According to G₀W₀@r2SCAN (with r2SCAN's spin-orbit coupling added), BaHgO2 in R-3m has a calculated lowest direct energy gap at the G0W0 level including spin–orbit interaction of 4.62 eV and a calculated G0W0+SOC direct–fundamental gap difference of 0.00 eV.
According to r2SCAN+rVV10, AgHg2InSe4 in I-42m has a G of 12 GPa and a Young's modulus of 33 GPa.
According to HSE, Cs2S4W in Pnma has a calculated bandgap of 3.00 eV.
According to r2SCAN+rVV10, Ag2MgSe4Si in I-4 has a formation energy per atom of -0.60 eV atom⁻¹.
At the r2SCAN+rVV10 level, Li3P11 in Cm shows a ρ_calc of 2.11 g/cc, a decomposition energy (negative if stable) of -9 meV/atom and a cohesion energy of 3.45 eV atom⁻¹.
At the r²SCAN level, Ga4Mn5Zn(110) in P4/mmm shows a surface energy of 1.31 J/m².
According to r²SCAN, the (001) surface of Ti8N5 in P-4m2 has a surface energy of 1.82 J/m².
According to r2SCAN+U, As2Cu5O10 in P-1 has a compression modulus of 92 GPa.
At the r²SCAN level, GeNa2O4Zn in Pc shows a ρ_calc of 3.89 g/cc, a decomposition energy (negative if stable) of -20 meV/atom and a cohesion energy of 4.25 eV atom⁻¹.
At the PBEsol+DMFT at 600 K with a fixed double counting, paramagnetic level, Al16Rh7Sc6 in Fm-3m shows a band gap of the paramagnetic state from DMFT of 0.0 eV, a DMFT mass enhancement of 1.02, a Sommerfeld constant per formula unit calculated within DMFT of 33.5 mJ/(mol K²), a maximum root-mean-square z component of the instantaneous local moment in DMFT of 1.14 μ_B and a largest long-lived local moment along one axis in paramagnetic DMFT of 0.00 μ_B.
According to r²SCAN, AsMg2P3Si2 in C2 has a magnetic moment of 0.00 μB per atom.
According to r2SCAN+rVV10, alpha-BaO8P2Zr(201) has a surface energy of 0.92 J/m².
According to r2SCAN+rVV10, RbAsO2 in Pbcm has a G of 15 GPa and a Young's modulus of 37 GPa.
According to r²SCAN, Be2K2Na4O5(101) in P42/mnm has a surface energy of 0.65 J/m².
According to r²SCAN, As2Cu3K2Rb in R-3m has a formation energy per atom of -0.40 eV atom⁻¹.
At the HSE level, BeS4Zn3 in R3m shows a magnetic moment of 0.00 μB per atom.
According to r²SCAN, Ag2CdGeO4 in I-4 has a ρ_calc of 6.93 g/cc, a decomposition energy (negative if stable) of 72 meV/atom, a cohesion energy of 3.77 eV atom⁻¹ and a density of states at the Fermi energy of 0.02 per eV per atom.
At the r2SCAN+U level, Mg3FeO4 in C2/m shows an atomic volume of 9.6 Å³ per atom.
At the the RPA on the bulk modulus (on r2SCAN's orbitals) level, Ni2In-type AlZr2 shows a B0 (RPA) of 107 GPa.
According to PBEsol+DMFT at 600 K with a fixed double counting, Co3Lu2Ru in R-3m (double counting: fixed, bands: pbesol, kelvin: 600) has a DMFT magnetic-ion character of the band-edge states (lesser of the two edge values, 0 if there is no gap or a broad band defines it) of 0.00 %.
At the HSE level, double perovskite LiO6OsPr2 (remark: 4f levels left out) shows a calculated bandgap of 2.42 eV.
According to AFQMC on cohesion (against r2SCAN), BaBi2O6 in P-31m has an auxiliary-field quantum Monte Carlo correction to the cohesive energy of -0.05 eV atom⁻¹.
According to the RPA on formation and cohesion (on r2SCAN's orbitals), NbPV2 in Cmcm has an ACFDT-RPA formation energy of -0.74 eV atom⁻¹.
According to HSE06 with spin-orbit coupling, NaGaSe2 in I4/mcm has a calculated bandgap of 2.57 eV.